First-principles data

Rh2Sn (Pnma), (100) surface, 11.0 Å film by PBEsol => surface energy 1.75 J/m²
VW (Cmmm), (010) surface, 6.6 Å film by LDA (remark: doubtful: it includes the strain energy of another functional's geometry) => surface energy 3.37 J/m²